We ran DD-PBE0 on HSE06 geometries on Au on Al's site in wurtzite AlN in P63mc (charge +1, spin 3/2, about C3v symmetry, nucleus: Al with 4 N at 1.88 to 1.89 Å, 3.14 Å from the atom with the most spin, mean of 3 alike) (remark: the isotropic part lacks core polarization) and found that its isotropic component of the aluminum-27 hyperfine interaction is -2.95 MHz and its ²⁷Al dipolar hyperfine coupling b (A∥ = a_iso + 2b) is 0.44 MHz.